DFT results

Task: estimate the r2SCAN+rVV10 result for InGa3Sb4 [P-43m].
Answer: formation energy per atom -0.2 eV per atom

Q: What does r2SCAN give for Ag2 Cd1 S3 Si1 Te1 [Cm]?
A: The formation energy per atom is -0.5 eV per atom.

Q: What does HSE06 give for delafossite CuRhO2 [R-3m]?
A: The formation energy per atom is -0.8 eV per atom.

Q: What does r2SCAN+rVV10 give for Ir1 Na1 Se2 [P-3m1]?
A: The formation energy per atom is -0.7 eV per atom.

Task: estimate the OFR2 result for Be5 Co1 [F-43m].
Answer: formation energy per atom -0.2 eV per atom

Q: What does r2SCAN+rVV10 give for Mg3 Te4 Tl2 [Pnma]?
A: The formation energy per atom is -0.7 eV per atom.

Task: estimate the r2SCAN+U result for MgFeRhO4 [Imma].
Answer: formation energy per atom -1.9 eV per atom

Task: estimate the r2SCANh result for iron germanium sulfide [I-4].
Answer: formation energy per atom -0.6 eV per atom